formula; space group; system; functional; remark; ionization energy [eV]
Hf3Ti2S2Se8; C2/m; freestanding sheet, 2 layers; r2SCAN+D3(BJ); -; 5.7
MgHgTe2; P3m1; (11-20) surface, 9.2 Å film; rev-vdW-DF2; -; 5.5
Th2N2Se(11-20) surface; P-3m1; 6.0 Å film; DFT-HSE06; -; 4.4
NaLiTe(100) surface; Pnma; 11.4 Å film; TASK; -; 5.6
SrCu2Se2(11-20) surface; P-3m1; 10.3 Å film; rev-vdW-DF2; -; 3.9
Mg2STe(11-20) surface; R3m; 6.4 Å film; mTASK; -; 5.8
Cs4RuO4; I4/m; (001) surface, 5.9 Å film; HSEsol; not the ground state; 2.7
In3GaSe3S; Pm; freestanding sheet, 1 layer; rVV10; doubtful; 6.0